{"formula": "a-InGaZnO4 (cooling rate 3 K/ps)", "case": "Zn atom (bonded to 4 O; 3.85 Å from the defect) at an O vacancy holding one H (charge +1; as H on metal; the missing O was bonded to 1 In, 1 Ga and 2 Zn; nearest metals Zn at 1.8 Å, In at 2.2 Å, Zn at 2.3 Å, Zn at 3.0 Å and Ga at 3.1 Å)", "xc": "r²SCAN", "remark": "not checked against measurements; a learned potential made the glass; without the cell's charged background, about 0.2 eV higher per unit of positive charge; with the core hole its sign may differ", "initial-state Zn 1s binding-energy shift (relative to its element's mean in the defect-free film) [eV]": -0.04, "initial-state Zn 1s binding-energy shift (relative to the same atom without the defect) [eV]": 0.08}